{"compound": "NbTa4VC6", "space_group": "P-3m1, No. 164", "method": "PBEsol", "electronic density of states near the Fermi level (within about 0.4 eV) [states/eV per atom]": 0.365, "polycrystalline shear modulus in the Voigt-Reuss-Hill approximation [GPa]": 222.2, "modulus of elasticity (Hill average) [GPa]": 545.2, "c11 [GPa]": 615.5, "c12 [GPa]": 172.8, "c13 [GPa]": 212.5}
{"compound": "BaAuNaSe2", "space_group": "P2/c, No. 13", "method": "r²SCAN", "static k value": 10}
{"compound": "Ag3Cd", "space_group": "Pm-3m", "method": "HSE12", "calculated band-gap energy [eV]": 0.0}
{"compound": "SnZnCdSe4", "space_group": "I-4, No. 82", "system": "under biaxial strain of +2% in the (001) plane", "method": "r²SCAN", "wavenumber of the lowest-lying optical phonon at the Brillouin zone centre (negative if imaginary) [1/cm]": 58.75}